First-principles data

Crystal  Space group  Case  Functional  Remark  Result  measured
molybdenum tungsten sulfide MoWS4  Cm, #8  atomically thin sheet, 1-layer-thick film  PBE+D3(BJ)  -  cleaving energy 0.54 J m⁻²  -
InGaO3  R32  Ge substituting for Ga, 1 in 8  GGA-PBEsol  -  cell parameter a 5.304 Å; c-axis lattice parameter 13.93 Å; average nearest-neighbor distance at the 6-coordinate dopant site 1.961 Å; relative variation of the volume per atom 0.922 %  -
HgPb2SnS4  P2/m  -  GGA-PBE  doubtful: the cell and its end members may not have kept one structure  excess enthalpy over a mechanical mixture of Cmmm Pb3SnS4 and Cmmm Hg3SnS4 25.06 meV per atom  -
intermetallic Li6LaYBi4  P2/m, #10  substitutional Sb on the Bi site (next to 2 La, 7 Li and 1 Y), on 1 of 8 sublattice sites  rSCAN  doubtful: it includes the strain energy of another functional's geometry  energy of substitution -0.47 eV  -
intermetallic RuFe2  Fmmm, #69  (001) slab, 12.4 Å thick film  GGA-PBE  -  mean nearest-neighbour distance 2.499 Å; film thickness measured between the outermost atomic centers 10.40 Å; shortest interatomic distance 2.433 Å  -
SnGeO4  P-421m, #113  (100) slab, 6.9 Å thick film  r²SCAN  doubtful: it includes the strain energy of another functional's geometry  surface energy 1.31 J m⁻²  -
Bi2Sb2Se3STe2  Pm, #6  atomically thin sheet, 2L  HSE06+D3(BJ)  -  computed lowest direct bandgap 1.065 eV  -
tantalum vanadium carbide TaVC2  P4/mmm, #123  (110) slab, 8.7 Å thick film  r²SCAN  -  work function φ 3.80 eV  -
Ru4AsP  P4mm, #99  substitutional Sn on the As site, on 1 of 4 sublattice sites  GGA-PBEsol  -  DOS near EF (about ±0.4 eV) 0.997 states/eV per atom  -
barium copper arsenide BaCu2As2  I4/mmm, #139  -  LDA  doubtful: it includes the strain energy of another functional's geometry  ΔHf -0.56 eV/atom  -
hexagonal BiNa3  P63/mmc, #194  (0001) slab, 5.6 Å thick film  r²SCAN  -  surface energy 0.36 J m⁻²  -
rutile GeO2  -  (100) slab, 8.9 Å thick film  HSE06@PBE  -  computed lowest direct bandgap 3.966 eV  bulk GeO2 (rutile, P42/mnm): band gap = 4.68 eV